First-principles data

Q: What does r2SCAN meta-GGA give for Hf₃TiTa₄Si₄ in Amm2 (-1% uniaxial deformation along [010])?
A: The density of states within about 0.4 eV of the Fermi energy is 0.454 states/eV per atom, the strain energy is 1.958 meV per atom and the uniaxial stress (+ tensile, − compressive) is -3.614 GPa.